DFT results

According to PET-MAD-S 1.6 (machine-learned potential), NNi4 [P-43m, #215] ((001) plane strained biaxially by -1%) has an elastic strain energy of 0.474 meV atom⁻¹ and a mean in-plane stress (negative in compression) of -0.716 GPa.
At the MACE-MPA-0 (machine-learned potential) level, NbO4Y [I-4m2, #119] (+2% [110] uniaxial strain) shows an elastic strain energy of 1.729 meV atom⁻¹ and a tension-positive uniaxial stress of 1.849 GPa.
At the AM05 level, cubic KNbO3 ((001) plane strained biaxially by +2.25%) shows an elastic strain energy of 15.98 meV atom⁻¹ and a mean in-plane stress (negative in compression) of 9.037 GPa.
According to DFT-PBE, Ga2AlAsSb2 [Imm2] (-1% biaxial strain in the (001) plane) has an elastic strain energy of 1.654 meV atom⁻¹ and a mean in-plane stress (negative in compression) of -0.895 GPa.
According to PET-MAD-S 1.6 (machine-learned potential), a nanosheet of HSi3 (both in-plane lattice constants changed by -1%) has an elastic strain energy of 2.022 meV atom⁻¹ and a mean in-plane stress (σxx + σyy)/2 (negative in compression) of -2.063 N/m.
According to PET-OMAD-S (machine-learned potential), polar orthorhombic HfO2 [Pca21, #29] ((001) plane strained biaxially by +1.5%) has an elastic strain energy of 6.987 meV atom⁻¹ and a mean in-plane stress (negative in compression) of 6.632 GPa.
At the EAM (force field) level, Au2CoCuPd2 [Pm, #6] ((001) plane strained biaxially by +2%) shows an elastic strain energy of 8.438 meV atom⁻¹ and a mean in-plane stress (negative in compression) of 4.395 GPa.
According to rigid-ion Morse (force field), zircon-type O4SiZr (+0.75% [001] uniaxial strain) has an elastic strain energy of 0.755 meV atom⁻¹ and a tension-positive uniaxial stress of 2.934 GPa.